DFT results

AlMe2Cl adsorbed on hydroxylated anatase TiO2(001), with 4.7 terminal OH per nm² (coverage 0.78 per nm², intact) was studied in RPBE-D3//r2SCAN+rVV10 (remark: not checked against measurements; the real surface's reconstruction is left out; counts from the monomer, though the vapour can be largely dimers; at best metastable, as a reacted form is lower in r2SCAN+rVV10), where its adsorption energy (negative if bound) equals -1.45 eV.
Within DFT-PBEsol, layered hexagonal (held flat) GaN with Sc on 12.5% of the cation sites (stress-free, one quasi-random Ga42Sc6N48 cell) (remark: not checked against measurements) is found to have an energy relative to the wurtzite phase of 352.4 meV per formula unit.
A Ga atom (bonded to 4 O at 1.82 to 1.90 Å) (the lower in coupling of 2 such) in amorphous In-Ga-Zn-O (In:Ga:Zn = 2:2:1) (defect-free, quenched sample 4) was studied in LAK on r2SCAN geometries (remark: such values missed their lab check; a learned potential made the glass), where its quadrupole coupling C_Q of ⁷¹Ga equals -17.7 MHz.
Within transition-state theory on r2SCAN+rVV10, the reaction Si-C + HCl → Si-Cl + H-C of one molecule with one Si-C bond in hydrogenated amorphous silicon carbonitride (SiCN:H) with 39% H (modelled as Si36N22C28H54) (at one 1.92 Å bond picked for a low transition state, with the attacked Si bonded to 2 N and 2 C, and the leaving C to 1 H and 3 Si at angles of 93°, 102° and 146° to the bond) (remark: not checked against measurements; the glass is a bond-switching model; the highest of 2 saddles; rough, as the saddle's unstable mode wasn't resolved; no tunnelling or back reaction) is found to have a log10 of the prefactor in s⁻¹ (including the zero-point term, 900 °C) of 11.1.
the reaction Al(CH3)3Br* + MoO2Br* → Al(CH3)2Br* + MoO2(CH3)Br* on Mo(321) was studied in optB88-vdW//rev-vdW-DF2 (remark: the same calculation in rev-vdW-DF2 missed its lab check; the program warned about an electronic state; close to its periodic image, so may depend on the cell's size; the path may rise further; only an estimate, as no saddle converged; further bonds break past the saddle), where its activation barrier from the separately adsorbed reactants equals 0.31 eV.
Within harmonic transition-state theory on r2SCAN+rVV10//rev-vdW-DF2, the reaction AlI3* + CuI* → AlI4* + Cu* on Al-terminated θ-CuAl2(001) (remark: the same calculation in rev-vdW-DF2 missed its lab check on barriers; further bonds break past the saddle) is found to have a log10 of the forward rate constant in s⁻¹ (200 °C, per site at unit coverages) of 0.2, a log10 of the forward rate constant in s⁻¹ (300 °C, per site at unit coverages) of 2.4 and a log10 of the forward rate constant in s⁻¹ (400 °C, per site at unit coverages) of 3.9.
the gas-phase conversion of Ir(CH₂CHCH₂)(CO)₃ to IrCl(CO)₃ via protonolysis by HCl with release of CH₃CHCH₂ was studied in CCSD(T)//ωB97X-D3(BJ) (remark: the same calculation in ωB97M-V missed its lab check on transition metals' reaction enthalpies), where its reaction enthalpy at 298 K equals -48.4 kJ/mol.
O vacancy near the amorphous HfO₂/amorphous In₂O₃ interface (2.0 Å into the amorphous HfO2 from interface 1, total charge 0, reaction: the O vacancy + H2 → 2 H on its cations) was studied in hybrid DFT (HSE06) (remark: one path at one site in one model; the H2 is bound to the site; more than one step, with one saddle converged; not checked against measurements), where its energy of the transition state relative to the neutral site alone and H2 in the gas equals 1.31 eV.
Within r2SCAN+rVV10, a full inhibitor layer of tris(dimethylamino)(methyl)silane (bound by SiMe(NMe2)3 + H* → SiC5H15N2* + C2H7N) on methylated amorphous SiO₂ with 2.8 Si-CH₃/nm² and 1.4 OH/nm² (model of SiOCH) (1.45 nm² cell, 0.7 molecules per nm²) (remark: another form might fill its gaps; one patch of a glass that a learned potential made; the slab may have a lower form) is found to have a mean length of the Si-O bonds to the surface of 1.64 Å, a mean Bader charge of a molecule's largest adsorbed fragment of 0.87 e and a change in the cell's dipole moment from the uninhibited surface (positive if its positive end points outward) of 0.15 e Å.
Within r2SCAN+rVV10, the reaction O-H* + MoCl5 → O-MoCl4* + HCl at a full inhibitor layer of butanethiol (bound by BuSH + OH* → C4H9S* + H2O; 3.0 per nm²) on hydroxylated monoclinic ZrO₂ (-111) surface with a bridging OH density of 4.5 nm⁻² (1.33 nm² cell) (remark: not checked against measurements) is found to have a reaction energy (from the separated reactants to the separated products) of -1.03 eV.
the gas-phase reaction GaMe(OMe)2 → GaMe(OMe) + OMe was studied in ωB97M(2)//PBE0-D3(BJ) (remark: not checked against measurements), where its bond dissociation enthalpy at 298 K equals 381.7 kJ/mol.
the aqueous cleavage of the Si-O bond of Si(OH)3-OC2H5 (a cluster model of deposited SiO2) by HF2⁻ (3 further explicit waters, etchant at 1 mol/L, associative path) was studied in B3LYP-D4/C-PCM (remark: this method missed its lab check), where its Gibbs energy rise at 25 °C (between the two points that set ωB97M-V's barrier) equals 55.9 kJ/mol.
A Zn atom (bonded to 4 O; 3.55 Å from the defect) at an O vacancy (charge +2; the missing O was bonded to 3 In and 1 Ga; nearest metals In at 2.2 Å, Ga at 2.2 Å, In at 2.4 Å, In at 2.9 Å and Zn at 3.5 Å) in glassy InGaZnO₄ was studied in LAK on r2SCAN geometries (remark: such values missed their lab check; a learned potential made the glass), where its quadrupole coupling C_Q of ⁶⁷Zn equals 17.7 MHz.
Within r2SCAN+rVV10, polar orthorhombic (Pca21) HfO2 with Ni on 6.25% of the cation sites and compensating vacancies on 3.12% of the O sites (stress-free, one quasi-random Hf30Ni2O62 cell, lowest unconstrained path found for polarization reversal in 32 formula units) (remark: an electronic state is unsure) is found to have a volume per cation site (at the transition state) of 33.24 Å³ and a calculated band gap (at the transition state) of 1.78 eV.
Within PBEsol ΔSCF on HSE06 geometries, an In atom (bonded to 6 O at 2.14 to 2.24 Å; 2.8 Å into the amorphous In3GaZn2O8 from the interface) in a stack of a-Al₂O₃ on a-In₃GaZn₂O₈ (remark: atoms' shifts narrowly missed their lab check; one small model of the interface) is found to have a core-level In 3d binding-energy shift (relative to the mean line inside the amorphous In3GaZn2O8) of -0.14 eV, an initial-state part of the In 3d shift (relative to the mean line inside the amorphous In3GaZn2O8) of -0.28 eV and a final-state (screening) part of the In 3d shift (relative to the mean line inside the amorphous In3GaZn2O8) of 0.14 eV.
A Cl atom (in Cl3MoO; bonded to Mo, and to W of the surface) of the adsorbed product of the step MoOCl4 → MoOCl3* + Cl* on bare W(110) (coverage 0.88 per nm²) was studied in RPBE ΔSCF on r2SCAN+rVV10 geometries (remark: its lab check passed, but had no case like this; not fully relaxed in its magnetic state; the product may have lower forms), where its core-level Cl 2p3/2 binding energy (from the Fermi level, calibrated to one measured line) equals 198.74 eV.